{"formula": "triclinic Pt₂Se₃Te", "sg": "P1, No. 1", "case": "neutral Pt vacancy (V_Pt) (next to 3 Se and 3 Te), 36-atom cell", "xc": "r2SCAN+D3(BJ)", "electronic DOS in a window of about ±0.4 eV centered on the Fermi energy [states/eV per atom]": 0.267}
{"formula": "orthorhombic Rh₆NiAl₅", "sg": "Cmmm, No. 65", "case": "(010) surface plane, 18.8 Å film", "xc": "r²SCAN", "remark": "doubtful", "workfunction [eV]": 4.8}
{"formula": "BeSb2", "sg": "C2/c", "case": "Se substituting for Sb (site 2 of 5), 1 in 32", "xc": "PBEsol", "substitution energy E_sub [eV]": -0.2}
{"formula": "IrCo2Ni2Al5", "sg": "P4mm", "case": "neutral Co-on-Ir antisite, 40-atom cell, from the pure elements", "xc": "r²SCAN", "energy of formation [eV]": 1.0}